First-principles data

scandium trialuminide (Al3Sc) in Pm-3m, cubic, random substitution of scandium by titanium, Sc-site fraction 23%, overall site fraction 5.8/100; DFT (PBEsol); shortest Ti–Ti distance: 4.02 Å; closest Ti···Sc contact: 4.01 Å; closest Ti···Al contact: 2.80 Å; shortest Sc–Sc distance: 3.99 Å; closest Sc···Al contact: 2.83 Å; shortest Al–Al distance: 2.78 Å